Calculated properties

DFT (PBEsol) run on bulk diffusion of B in W (remark: the same calculation in r2SCAN missed its lab check) finished: energy of B in the substitutional position above its ground-state configuration there = 0.40 eV, relative energy of interstitial B, referenced to the most stable B state there = 0.00 eV